Simulation summary

alpha-niobyl phosphate by r2SCAN (remark: without LO-TO splitting) → highest Γ-point phonon frequency 1171 cm-1
Ca2Ir3O8 (R-3m), no spin by r2SCAN → formation enthalpy -1.62 eV per atom
O4 Ti2 V1 (Cmmm) by r2SCAN+U → shear modulus 94 GPa, elastic modulus 238 GPa
As3 Ca3 Ga1 (Pnma) by Boltzmann equation in the hybrid HSE06 → κ$_C$/(κ$_P$ + κ$_C$) at 300 K (phonon BTE, HSE06) 13.00 %, ratio of maximum to minimum directional lattice thermal conductivity at 300 K from the Boltzmann transport equation with HSE06 2.38, lowest directional lattice thermal conductivity at 300 K from the Boltzmann transport equation with HSE06 1.23 W/mK, mean ratio of phonon linewidth to phonon frequency at 300 K from the Boltzmann equation with HSE06 force constants 1.50 %, direction-averaged lattice thermal conductivity κ$_{lat}$ at 300 K from the HSE06 phonon BTE 1.89 W/mK, average lattice thermal conductivity at 300 K for a grain size of 20 nm (HSE06) 1.11 W/mK
ordered CaTe$_{0.5}$S$_{0.5}$ (R3m) by r2SCAN+rVV10 → maximum directional lattice thermal conductivity at 300 K from the Boltzmann transport equation with r2SCAN 3.69 W/mK
Ca2Zr3O8 (C2/m) by r2SCAN, at 300 K with vibrations → mean atomic volume at T = 300 K (r²SCAN, lattice vibrations included) 14.46 A^3/atom
As1 Ge1 W1 (C2/m) by PBEsol → pressure coefficient dν/dP of the highest optical mode at Γ 3.33 cm⁻¹ per GPa, −∂ln ω/∂ln V of the highest-frequency phonon at Γ 1.83, dω/dP of the highest Raman-active mode 3.33 cm⁻¹ per GPa, smallest zone-centre mode Grüneisen parameter γ$_i$ (ω > 50 cm⁻¹) 0.54, bulk modulus from hydrostatic compression 164 GPa, maximum zone-center phonon frequency without the nonanalytic correction 299 cm-1
Ge1 Te4 Ti1 (Cmc2$_1$) by HSE06+D3 → formation enthalpy -0.46 eV per atom
As1 Cu1 O4 (Cmcm) by r2SCAN → compression modulus 98 GPa
As3 Sb1 Te6 (P2$_1$/m) by an independent-particle absorption spectrum (r2SCAN+rVV10, shifted to G0W0's gap) → static birefringence Δn (IPA) 1.249, difference in optical absorption threshold between polarizations 0.24 eV, index of refraction n(λ → ∞) at the independent-particle level 5.04, independent-particle electronic dielectric constant 25.42, photovoltaic efficiency limit for an absorber thickness of 100 nm 16.7 %, calculated absorption onset relative to the band gap 0.15 eV
α-ThNi$_2$P$_2$ by r2SCAN → magnetic moment per atom 0.00 Bohr magnetons per atom
magnesiochromite (magnesium chromite) by Slack's formula on r2SCAN+U's elastic constants → lattice thermal conductivity at 300 K from the Slack model 7.4 W/mK